Computed values

* Ti2SiN (P63/mmc, no. 194), O as a dilute alloying solute: r2SCAN enthalpy of solution of O substituting for N -3.77 eV, solution energy of O on the N site at saturation 0.74 eV, volume change per O atom substituting for N -0.3 Å3